DFT results

| Crystal | Space group | System | Functional | Remark | Result |
|---|---|---|---|---|---|
| V3Al2C | P4132 | Cd substituting for Al, 1 in 8 | GGA-PBEsol | - | density of states within about 0.4 eV of the Fermi level 0.527 states/eV per atom |
| tetragonal SrCuO2 | - | substitutional Rh on the Sr site (Rh(Sr)), 1 in 8 | LDA | - | density of states within about 0.4 eV of the Fermi level 0.344 states/eV per atom |
| cubic TiW2 | Fd-3m | substitutional Zr on the Ti site (Zr(Ti)), 1 in 8 | LDA | - | density of states within about 0.4 eV of the Fermi level 0.549 states/eV per atom |
| La4SnSb2 | I-42d | Ga substituting for Sn, 1 in 4 | GGA-PBEsol | - | density of states within about 0.4 eV of the Fermi level 0.861 states/eV per atom |
| Hf3Zr3MnSn2 | P31m | - | HSE | - | density of states within about 0.4 eV of the Fermi level 0.745 states/eV per atom |
| Zr3Ag3S8 | R-3m | Li substituting for Ag (6-fold site), 1 in 6 | HSE | - | density of states within about 0.4 eV of the Fermi level 0.170 states/eV per atom |
| tetragonal Ta2NbIr | P4_2/mmc | - | r2SCAN+D3(BJ) | - | density of states within about 0.4 eV of the Fermi level 0.566 states/eV per atom |
| cubic Co3BSn | Pm-3m | neutral vacant Sn site (Va(Sn)), 35-atom cell | WC | - | density of states within about 0.4 eV of the Fermi level 0.958 states/eV per atom; spin polarisation near the Fermi level -12.24 %; net spin moment of the cell 3.293 μB; largest spin moment on one atom 0.262 μB |
| tetragonal MgTiRh4Zn2 | P4/mmm | neutral vacant Zn site (Va(Zn)) (site 2 of 2), 32-atom cell | GGA-PBEsol | - | density of states within about 0.4 eV of the Fermi level 0.511 states/eV per atom |
| WC-type ZrSe | - | - | r2SCAN+rVV10 | - | density of states within about 0.4 eV of the Fermi level 0.144 states/eV per atom |
| cubic TiMn2Sb | Fm-3m | substitutional Bi on the Sb site (Bi(Sb)), 1 in 8 | r²SCAN | doubtful | density of states within about 0.4 eV of the Fermi level 0.623 states/eV per atom; spin polarisation near the Fermi level -36.07 %; net spin moment of the cell 36.69 μB; largest spin moment on one atom 2.954 μB |
| rhombohedral CaSn2 | R-3m | - | HSE | - | density of states within about 0.4 eV of the Fermi level 0.155 states/eV per atom; shear modulus (Hill average) 24.09 GPa; Young's modulus (Hill average) 60.27 GPa; elastic constant C11 77.59 GPa; elastic constant C12 28.99 GPa; elastic constant C13 25.19 GPa |
| luzonite (Cu3AsS4) | - | - | r²SCAN | - | density of states within about 0.4 eV of the Fermi level 0.180 states/eV per atom |
| hexagonal Hf2Cr3Ir | P6_3/mmc | - | HSE | - | density of states within about 0.4 eV of the Fermi level 0.666 states/eV per atom; shear modulus (Hill average) 57.05 GPa; Young's modulus (Hill average) 157.6 GPa; elastic constant C11 292.7 GPa; elastic constant C12 223.5 GPa; elastic constant C13 154.2 GPa |
| tetragonal MgScHfFe | P4mm | neutral Hf on the Fe site (Hf(Fe)), 32-atom cell | r²SCAN | - | density of states within about 0.4 eV of the Fermi level 0.771 states/eV per atom |
| tetragonal La4AgAl | P4/mmm | - | HSE | - | density of states within about 0.4 eV of the Fermi level 0.957 states/eV per atom |
| Pd3TlH | Pm-3m | neutral Pd vacancy, 40-atom cell | SCAN | - | density of states within about 0.4 eV of the Fermi level 0.136 states/eV per atom |
| NbRh3 | Pm-3m | Pd substituting for Rh, 4.17% Pd | TM | - | density of states within about 0.4 eV of the Fermi level 0.640 states/eV per atom |
| Ti4As3 | I-43d | Mn substituting for Ti, 1 in 16 | AM05 | - | density of states within about 0.4 eV of the Fermi level 0.805 states/eV per atom; spin polarisation near the Fermi level -1.16 %; net spin moment of the cell 3.697 μB; largest spin moment on one atom 3.144 μB |
| V6MnCo | P4/mmm | neutral Co vacancy, 32-atom cell | GGA-PBEsol | - | density of states within about 0.4 eV of the Fermi level 1.029 states/eV per atom |
| La7In | Fm-3m | - | r²SCAN | - | density of states within about 0.4 eV of the Fermi level 1.385 states/eV per atom |
| rhombohedral TiV3O6 | R3m | neutral C at an interstitial site (C(i)), 30-atom cell | GGA-PBEsol | doubtful | density of states within about 0.4 eV of the Fermi level 0.412 states/eV per atom; spin polarisation near the Fermi level -31.67 %; net spin moment of the cell 0.508 μB; largest spin moment on one atom 1.155 μB |
| monoclinic PdNi7Ge4 | Pm | substitutional Ir on the Ni site (Ir(Ni)) (site 2 of 7), 1 in 14 | SOGGA | - | density of states within about 0.4 eV of the Fermi level 0.457 states/eV per atom |
| Ag3Cu | P-6m2 | - | GGA-PBEsol | doubtful | density of states within about 0.4 eV of the Fermi level 0.303 states/eV per atom |